DFT results

non-crystalline HfO2 with 6.7 surface OH groups per square nanometer, reaction O-[C6H12BO2]* + Hf(NMe2)4 → O-Hf(NMe2)3* + [C6H12BO2]NMe2 (Hf(NMe2)4 = tetrakis(dimethylamido)hafnium) at a full inhibitor layer of pinacolborane (bound by HBpin + H* → BC6H12O2* + H2; 3.3 per nm²), less one molecule per cell,, 1.19 nm² cell by ωB97M-V//r2SCAN+rVV10 (remark: not checked against measurements; from a constrained structure, not a true saddle; one patch of a glass that a learned potential made; the true top may be higher) → transition-state level, with the zero of energy at the separated reactants 0.00 eV, activation barrier from the adsorbed state 1.08 eV
amorphous SiO2 with 4.1 OH per nm², MoCl5 adsorbed on a full inhibitor layer of octylphosphonic acid (bound by OctPO3H2 + OH* → PC8H18O3* + H2O; 4.1 per nm²), less one molecule per cell,, 1.45 nm² cell, gas at 10 Pa by transition-state theory on optB88-vdW//r2SCAN+rVV10 (remark: not checked against measurements; one patch of a glass that a learned potential made; the reference layer relaxed to a lower form; the slab has a lower form; with estimated vibrations) → log10 of the equilibrium fractional coverage by the intact molecule at 400 °C, ignoring reactions -6.6
clean W(110), reaction Hf(MeCp)2Me2 → C14H19Hf* + H* (by C-H scission; Hf(MeCp)2Me2 = dimethylbis(methylcyclopentadienyl)hafnium) at a full inhibitor layer of butanethiol (bound by BuSH → C4H9S* + ½ H2; 6.1 per nm²), less one molecule per cell,, 1.48 nm² cell by r2SCAN+rVV10 (remark: the reference layer relaxed to a lower form) → Bader partial charge on the reacting C atom in the transition-state structure -0.16 e, Bader partial charge on the reacting H atom in the transition-state structure -0.21 e
bare Cu(110), MoO2Cl2 adsorbed on a full inhibitor layer of (dimethylamino)trimethylsilane (bound by SiMe3(NMe2) → SiC5H14N* + ½ H2; 1.9 per nm²), less one molecule per cell,, 1.08 nm² cell, gas at 10 Pa by transition-state theory on optB88-vdW//r2SCAN+rVV10 (remark: not checked against measurements; with estimated vibrations) → log10 of the equilibrium fractional coverage by the intact molecule at 400 °C, ignoring reactions 0.0
clean Ru(0001), bis(ethylcyclopentadienyl)ruthenium adsorbed on a full inhibitor layer of p-toluidine (bound by toluidine → C7H8N* + ½ H2; 1.9 per nm²), less one molecule per cell,, 1.57 nm² cell by transition-state theory on rev-vdW-DF2//r2SCAN+rVV10 (remark: not checked against measurements; with estimated vibrations) → Arrhenius activation energy E_a,des for desorption of the intact molecule, T = 250 °C 2.21 eV, lg(k_des/s⁻¹), molecular desorption, T = 150 °C -7.8, lg(k_des/s⁻¹), molecular desorption, T = 250 °C -2.8, lg(k_des/s⁻¹), molecular desorption, T = 350 °C 0.6
pristine TiN(100), reaction C12H28NSi* → CH3* + C11H25NSi* at a full inhibitor layer of (dimethylamino)dimethyl(octyl)silane (bound by SiMe2(nOct)(NMe2) → SiC12H28N* + ½ H2; 1.1 per nm²), 1.78 nm² cell by transition-state theory on r2SCAN+rVV10 (remark: this method missed its lab check on layers' densities and losses; a higher saddle may lie on the way; the products may lie far above their lowest places; the saddle may be that of another motion; with estimated vibrations) → base-10 logarithm of the reverse rate coefficient in s⁻¹ at 250 °C 12.5